1. K2Ti(IO3)6 (R-3): DFT-r2SCAN I–O nearest-neighbor distance 1.81 Å, Ti–O nearest-neighbor distance 1.95 Å, K–O nearest-neighbor distance 2.82 Å
2. TlPbMnCl5 (C2/c): r2SCAN+U+rVV10 Mn–Cl nearest-neighbor distance 2.37 Å, Pb–Cl nearest-neighbor distance 2.78 Å, Tl–Cl nearest-neighbor distance 3.02 Å
3. BaSr2PbCl8 (Pmmm): r2SCAN+rVV10 Pb–Cl nearest-neighbor distance 3.00 Å, Sr–Cl nearest-neighbor distance 3.01 Å, Ba–Cl nearest-neighbor distance 3.10 Å
4. Ti3Zn (I4/mmm): DFT-r2SCAN shortest Ti–Ti distance 2.78 Å, Ti–Zn nearest-neighbor distance 2.78 Å
5. Ca2NpTcN5 (Cmc21): DFT-r2SCAN Tc–N nearest-neighbor distance 1.71 Å, Np–N nearest-neighbor distance 2.14 Å, Ca–N nearest-neighbor distance 2.41 Å
6. C16H12O2S (P-1): r2SCAN+rVV10 C–H nearest-neighbor distance 1.08 Å, shortest C–C distance 1.37 Å, O–S nearest-neighbor distance 1.45 Å
7. Cs2Dy2NpS6 (C2/m): r2SCAN+rVV10 Np–S nearest-neighbor distance 2.70 Å, Dy–S nearest-neighbor distance 2.74 Å, Cs–S nearest-neighbor distance 3.49 Å
8. V5Cr4Au (P4/mmm): DFT-r2SCAN V–Cr nearest-neighbor distance 2.50 Å, V–Au nearest-neighbor distance 2.76 Å
9. MgHfPd2 (Fm-3m): DFT-r2SCAN Hf–Pd nearest-neighbor distance 2.80 Å, Mg–Pd nearest-neighbor distance 2.80 Å
10. Li2PbPuBr8 (P-1): r2SCAN+rVV10 Li–Br nearest-neighbor distance 2.49 Å, Pu–Br nearest-neighbor distance 2.72 Å, Pb–Br nearest-neighbor distance 2.97 Å
11. LaPd3Sn2 (C2/m): DFT-r2SCAN Pd–Sn nearest-neighbor distance 2.60 Å, La–Pd nearest-neighbor distance 3.24 Å, La–Sn nearest-neighbor distance 3.33 Å
12. Mg2Ir2B (Cmmm): DFT-r2SCAN Ir–B nearest-neighbor distance 2.05 Å, Mg–B nearest-neighbor distance 2.39 Å
13. K2Bi(CO3)(PO4) (P21/m): DFT-r2SCAN C–O nearest-neighbor distance 1.24 Å, P–O nearest-neighbor distance 1.52 Å, Bi–O nearest-neighbor distance 2.24 Å, K–O nearest-neighbor distance 2.63 Å
14. Mg(VO)4(PO4)4 (P1): r2SCAN+U P–O nearest-neighbor distance 1.51 Å, V–O nearest-neighbor distance 1.59 Å, Mg–O nearest-neighbor distance 2.02 Å
15. Y(SeO3)2 (P21/c): DFT-r2SCAN Se–O nearest-neighbor distance 1.66 Å, Y–O nearest-neighbor distance 2.30 Å
16. KNp(SO4)2 (P-1): r2SCAN+U S–O nearest-neighbor distance 1.47 Å, Np–O nearest-neighbor distance 2.46 Å, K–O nearest-neighbor distance 2.67 Å
17. Zr6CO (P-31c): DFT-r2SCAN Zr–C nearest-neighbor distance 2.28 Å, Zr–O nearest-neighbor distance 2.29 Å
18. Sr6PdAg5 (Cmmm): DFT-r2SCAN Sr–Pd nearest-neighbor distance 3.28 Å, Sr–Ag nearest-neighbor distance 3.31 Å
19. Mg2Pd8Te (Immm): DFT-r2SCAN Pd–Te nearest-neighbor distance 2.54 Å, Mg–Pd nearest-neighbor distance 2.70 Å, shortest Pd–Pd distance 2.72 Å
20. C6H12PN3 (R3m): r2SCAN+rVV10 C–H nearest-neighbor distance 1.09 Å, C–N nearest-neighbor distance 1.46 Å, C–P nearest-neighbor distance 1.88 Å
21. Pt3Cu5 (Cmmm): DFT-r2SCAN Pt–Cu nearest-neighbor distance 2.57 Å, shortest Cu–Cu distance 2.62 Å
22. ZnPuF5 (C2/c): DFT-r2SCAN Zn–F nearest-neighbor distance 1.96 Å, Pu–F nearest-neighbor distance 2.24 Å
23. Y2Pt9Zn (P4/mmm): DFT-r2SCAN shortest Pt–Pt distance 2.73 Å, Pt–Zn nearest-neighbor distance 2.73 Å, Y–Pt nearest-neighbor distance 2.87 Å
24. LiY2OsO6 (P21/c): DFT-r2SCAN Os–O nearest-neighbor distance 1.96 Å, Li–O nearest-neighbor distance 2.07 Å, Y–O nearest-neighbor distance 2.23 Å